compound	case	functional	remark	indium-115 quadrupolar coupling C_Q [MHz]
amorphous InGaZnO4	In atom (bonded to 5 O at 2.06 to 2.28 Å), quenched sample no. 1, free of defects	LAK on r2SCAN geometries	such values missed their lab check, which had only other elements; a learned potential made the glass	-172